Simulation summary

Ge2N2O (Cm), neutral N vacancy, 30-atom cell, from the pure elements / PBEsol (remark: doubtful: it includes the strain energy of another functional's geometry) / defect formation enthalpy ΔHf 2.78 eV
HfS2, neutral Hf vacancy in a sheet, 36-atom cell, Hf-rich / RPBE (remark: doubtful: it includes the strain energy of another functional's geometry) / defect formation enthalpy ΔHf 9.10 eV